Computed values

monoclinic zirconium(IV) oxide, Mg–vacancy complex (Mg(Zr)–V(O)), charge -1, spin 1/2, on the O site with 3 Zr at a mean 2.09 Å, about C1 symmetry, nucleus: O with 2 Zr at 2.00 to 2.03 Å and 1 Mg at 2.13 Å, 3.62 Å from the atom with the most spin / PBEsol on HSE06 geometries / ¹⁷O isotropic hyperfine coupling constant: -10.6 MHz / anisotropic part b of the ¹⁷O hyperfine interaction (A∥ = a_iso + 2b): -1.59 MHz / quadrupolar coupling constant χ of oxygen-17: 0.85 MHz / Voronoi atomic spin population ρ: 0.028 electrons